compound, space group, system, theory, γ_surf [J/m^2]
Ca2Zn2Si3, Cmcm, (112) face, DFT (r2SCAN), 0.73
Th2Au3Al4Si2, Cmmm, (100) surface, DFT (r2SCAN), 1.39
MnFeSi2, P21, (011) face, DFT (r2SCAN), 1.83
Y5N4, P-3m1, (01-13) face, DFT (LDA), 1.22
MgScAlO4, R3m, (11-20) face, DFT (r2SCAN), 1.42
Ga2Se5, I4/m, (211) face, DFT (r2SCAN), 0.26
Sc2O2S, P63/mmc, (21-30) face, DFT (r2SCAN), 1.14
SrBON, P21/c, (012) face, DFT (r2SCAN), 0.83
BaYCuTe3, Cmcm, (130) surface, r2SCAN+rVV10, 0.49
Y2Se, Cmcm, (131) surface, DFT (r2SCAN), 0.94
Ta6C3N, R3, (2-1-13) face, r2SCAN+rVV10, 3.10
RuAsTe, P21/c, (001) surface, r2SCAN+rVV10, 1.36
Na3Cu2FeO6, C2/m, (111) face, r2SCAN+U, 1.03
BiAsTeSe2, R3m, (01-18) face, r2SCAN+rVV10, 0.36
SrAgIn4, Cmcm, (010) face, DFT (r2SCAN), 0.61
Sr5ZrTi4O15, R-3m, (01-15) face, r2SCAN+rVV10, 1.41